formula	symmetry	case	theory	energy in RPBE above the mixture of its competing phases [meV per atom]
tetragonal Zr$_2$O$_3$ (dizirconium trioxide)	P$\bar{4}$m2, no. 115	compare: mixture	RPBE against the same mixture relaxed again	54
tetragonal Nb$_{10}$ZnAl$_4$	P4$_2$/mnm, no. 136	compare: mixture	RPBE against the same mixture relaxed again	-17
rhombohedral Os$_3$Ir$_2$ZnSi$_4$	R$\bar{3}$m, no. 166	compare: mixture	RPBE against the same mixture relaxed again	89